Computed values

We ran HSE03 on Al₅N₂PAs₂ [R3m, #160] and found that its theoretical band gap is 0.00 eV. We ran HSE06 on Pb₅HgTe₆ [C2/m, #12] (remark: doubtful: so small a gap may close between the k-points) and found that its theoretical band gap is 0.08 eV. When TaNbZn₂ [P4/mmm, #123] is calculated with TPSS, the theoretical band gap is 0.00 eV. When AlCd [P3̄m1, #164] (4:4 superlattice) is calculated with HSE12s, the theoretical band gap is 0.00 eV.